DFT results

Nb3TaC2As2 in P3m1, trigonal, on the lattice of TaNb3C2P2 by DFT-HSE06 → N(E) within ~0.2 eV of EF 0.256 states/eV per atom
K3RbBeSb2 in R3m by r2SCAN+D3(BJ) → static relative permittivity 7.4
AlGaSb2 in P2/m, monoclinic by DFT-PBEsol → wavenumber of the lowest-lying optical phonon at the Brillouin zone centre (negative if imaginary) 35.89 cm⁻¹, Tr(κL)/3 at 300 K 14.78 W m-1 K-1, orientation-averaged phonon thermal conductivity at 300 K for isotopically pure material 14.96 W m-1 K-1
Rh3Pt in Cmmm, orthorhombic, on the lattice of PtPd3 by DFT-PBEsol (remark: without LO-TO splitting) → highest optical phonon frequency at Γ 210 cm⁻¹